Simulation summary

At the hybrid DFT (HSE06) level, LiNaO$_4$Ti$_2$ [#1] shows a magnitude of the largest Ti magnetic moment within atomic spheres of 0.67 Bohr magnetons.
According to r2SCAN+U+rVV10, RbCu2MoBr8 [P-1] has an average volume per atom of 30.0 Å³/atom.
According to DFT (r2SCAN), HfIrMnZr [#216] has an Ir 5d electron count per atom (filled states) of 7.9 and an Ir 5d-band center vs. E$_F$ (occupied states) of -4.00 eV.
According to DFT (r2SCAN), La$_2$Mg$_4$NiPd [#38] has a ⟨V$_{Bader}$⟩(La) of 27.0 Å^3, a ⟨V$_{Bader}$⟩(Mg) of 12.9 Å^3, a ⟨V$_{Bader}$⟩(Ni) of 38.1 Å^3 and a ⟨V$_{Bader}$⟩(Pd) of 41.0 Å^3.
At the DFT (r2SCAN) level, Fe2HfSi [Cmcm] shows a formation energy from the elements of -0.41 eV/atom.
At the DFT (r2SCAN) level, Al$_3$C$_3$Mo$_4$Sc$_2$ [#63] shows a mean Bader effective charge Q$_B$ of Sc of 1.59 e, a mean Bader effective charge Q$_B$ of Mo of 0.35 e, a mean Bader effective charge Q$_B$ of Al of 0.06 e and a mean Bader effective charge Q$_B$ of C of -1.59 e.
According to DFT (r2SCAN), BaF$_{11}$Nb$_2$ [#72] has an average volume per atom of 16.9 Å³/atom.
At the r2SCAN shifted to the HSE06 gap level, C$_2$LiO$_6$Rh [#148] shows a RI (long-wavelength limit) of 2.01, a clamped-ion dielectric permittivity ε(∞) of 4.04, an optical constant n at 589 nm of 2.07, a long-wavelength refractive-index anisotropy of 0.348, a birefringence at 589 nm of 0.392 and an Abbe number (ν$_d$) of 21.